{"formula": "amorphous In-Zn-O with In:Zn = 2:1", "case": "In atom (bonded to 5 O; 2.87 Å from the defect) at interstitial H (charge -1; as H on metal; nearest metals Zn at 1.6 Å, Zn at 1.7 Å, In at 2.9 Å, In at 3.3 Å and Zn at 3.6 Å)", "xc": "HSE06 on r2SCAN geometries", "remark": "such values missed their lab check, which had only other elements; a learned potential made the glass; usually not the lowest form at this charge; includes a lasting rearrangement of the glass", "¹¹⁵In NQCC (C_Q) [MHz]": 242}